DFT results

transition-state theory on rev-vdW-DF2 with r²SCAN+rVV10's prefactor predicts that an individual C atom on an uncovered GaN(101̄0) substrate (remark: the same calculation in r2SCAN+rVV10 missed its lab check on barriers; the adatom is metastable, as it's lower once it enters or rearranges the surface) has a hop frequency per pathway in the second easiest direction at 25 °C of 7.4e-40 s⁻¹, a hop frequency per pathway in the second easiest direction at 100 °C of 2e-29 s⁻¹, a hop frequency per pathway in the second easiest direction at 250 °C of 1.6e-17 s⁻¹ and a hop frequency per pathway in the second easiest direction at 400 °C of 6.5e-11 s⁻¹.
transition-state theory on rev-vdW-DF2 with r²SCAN+rVV10's prefactor predicts that an individual Ru atom on an uncovered AlN(101̄0) substrate (remark: the same calculation in r2SCAN+rVV10 missed its lab check on barriers; assumes that the spin changes freely along the path; functionals disagree on its spin) has a hop frequency per pathway in the second easiest direction at 25 °C of 2.7e-13 s⁻¹, a hop frequency per pathway in the second easiest direction at 100 °C of 2.5e-08 s⁻¹, a hop frequency per pathway in the second easiest direction at 250 °C of 0.012 s⁻¹ and a hop frequency per pathway in the second easiest direction at 400 °C of 16 s⁻¹.